First-principles data

rVV10 predicts that Bi4S3SeTe2 [R3m] has a m_h* (harmonic average over directions) of 0.444 m_0.
DFT (LDA) gives rock-salt NaBr [Fm-3m] (-2% uniaxial strain along [110]) a m_h* (harmonic average over directions) of 0.919 m_0, an energy difference ΔE with respect to the unstrained lattice of 1.047 meV atom⁻¹ and a tension-positive uniaxial stress of -0.683 GPa.
DFT-r2SCAN gives RbAuSe2 [P4/mbm] a m_h* (harmonic average over directions) of 4.071 m_0 and a largest normal-mode wavenumber at the simulation cell's Brillouin-zone center of 225.0 cm^-1.
DFT-r2SCAN gives MgSnN2 [I-42d] a m_h* (harmonic average over directions) of 0.429 m_0.
MGGAC gives PtP2 [C2/c] a m_h* (harmonic average over directions) of 0.592 m_0.
DFT-r2SCAN predicts that LuTaO4 [I4_1/a] has a m_h* (harmonic average over directions) of 2.031 m_0 and a largest normal-mode wavenumber at the simulation cell's Brillouin-zone center of 815.9 cm^-1.
AM05 predicts that SrAcAlO4 [I4mm] has a m_h* (harmonic average over directions) of 1.792 m_0.
DFT-PBEsol predicts that NaScS2 [P-3m1] has a m_h* (harmonic average over directions) of 0.462 m_0, a VRH shear modulus G of 33.71 GPa, a VRH Young's modulus of 83.91 GPa, a stiffness matrix element C11 of 116.8 GPa and a stiffness matrix element C12 of 37.32 GPa.
BEEF-vdW predicts that K5PS [P4/mmm] (remark: doubtful) has a m_h* (harmonic average over directions) of 0.597 m_0.
DFT-r2SCAN predicts that Cd3Al3SbAs2Se3 [Cm] has a m_h* (harmonic average over directions) of 0.245 m_0, a largest normal-mode wavenumber at the simulation cell's Brillouin-zone center of 342.5 cm^-1 and an alloy formation enthalpy from the R3m parent compounds CdAlAsSe and CdAlSbSe of 0.234 meV atom⁻¹.
DFT-PBEsol gives SrCaCl2Br2 [P-1] (remark: doubtful) a m_h* (harmonic average over directions) of 1.669 m_0.
rVV10 predicts that ordered WSe1.25Te0.75 [P3m1] (remark: doubtful) has a m_h* (harmonic average over directions) of 1.124 m_0.
DFT-PBEsol gives Ag3AuO2 [R-3m] a m_h* (harmonic average over directions) of 0.384 m_0.
DFT-PBEsol gives LuTeCl [P4/nmm] (remark: doubtful) a m_h* (harmonic average over directions) of 0.304 m_0.
DFT-r2SCAN gives LiPbAs [P4/nmm] a m_h* (harmonic average over directions) of 0.144 m_0.
DFT-PBEsol gives Sc2BiAsO6 [R3m] a m_h* (harmonic average over directions) of 1.768 m_0, a VRH shear modulus G of 31.83 GPa, a VRH Young's modulus of 85.36 GPa, a stiffness matrix element C11 of 175.3 GPa and a stiffness matrix element C12 of 99.00 GPa.
DFT-PBEsol predicts that Ag2ZnSiTe4 [I-4] has a m_h* (harmonic average over directions) of 0.158 m_0, a VRH shear modulus G of 18.06 GPa, a VRH Young's modulus of 48.43 GPa, a stiffness matrix element C11 of 67.90 GPa, a stiffness matrix element C12 of 42.85 GPa and a stiffness matrix element C13 of 43.47 GPa.
optB88-vdW gives LiAgCdSiSe3Te [P1] a m_h* (harmonic average over directions) of 0.893 m_0.
DFT-PBEsol predicts that Ba2HfSe4 [I4/mmm] has a m_h* (harmonic average over directions) of 0.700 m_0, a VRH shear modulus G of 25.65 GPa, a VRH Young's modulus of 66.39 GPa, a stiffness matrix element C11 of 113.7 GPa and a stiffness matrix element C12 of 21.84 GPa.
DFT-PBEsol gives CaMgS2O8 [R-3] (remark: doubtful) a m_h* (harmonic average over directions) of 3.221 m_0.
DFT-r2SCAN predicts that MgAlPSe [R3m] has a m_h* (harmonic average over directions) of 0.408 m_0.
DFT-r2SCAN predicts that MgHg3O4 [Cmcm] has a m_h* (harmonic average over directions) of 4.689 m_0.
vdW-DF3-opt2 gives HfSn2S6 [R-3] a m_h* (harmonic average over directions) of 0.516 m_0.
DFT (LDA) gives CaInCrF6 [P312] a m_h* (harmonic average over directions) of 2.663 m_0 and a largest on-site spin moment of 2.699 μ_B.
r2SCAN+D3(BJ) predicts that Y2Na2S2TeSe [Amm2] has a m_h* (harmonic average over directions) of 0.386 m_0, a largest normal-mode wavenumber at the simulation cell's Brillouin-zone center of 309.5 cm^-1 and an alloy formation enthalpy from the Cmmm parent compounds YNaSSe and YNaSTe of 2.751 meV atom⁻¹.
DFT-r2SCAN gives CaAlBiO [P6_3mc] a m_h* (harmonic average over directions) of 0.213 m_0.
MS-B86bl gives LiNaAg2I4 [I-42m] a m_h* (harmonic average over directions) of 0.793 m_0.
DFT-PBEsol gives InGaYP3 [P6_3mc] a m_h* (harmonic average over directions) of 0.300 m_0.
DFT (LDA) gives MgCdSn2P4 [I-4] a m_h* (harmonic average over directions) of 0.200 m_0.
DFT-r2SCAN predicts that K4Na4SOSe2 [I4mm] (remark: doubtful) has a m_h* (harmonic average over directions) of 2.023 m_0.
DFT-r2SCAN predicts that Sr2HfTe4 [Pbam] has a m_h* (harmonic average over directions) of 0.395 m_0.
DFT-PBEsol gives Cd6BeS7 [R3m] a m_h* (harmonic average over directions) of 0.381 m_0, a VRH shear modulus G of 16.38 GPa, a VRH Young's modulus of 45.23 GPa, a stiffness matrix element C11 of 82.05 GPa and a stiffness matrix element C12 of 52.49 GPa.